DFT results

crystal, space group, system, theory, remark, calculated largest E_g near the Fermi energy [eV]
In3Al3P4As2, P3m1, "neutral indium-site vacancy (site 1 of 3), 36-atom simulation cell", PBEsol, doubtful, 0.707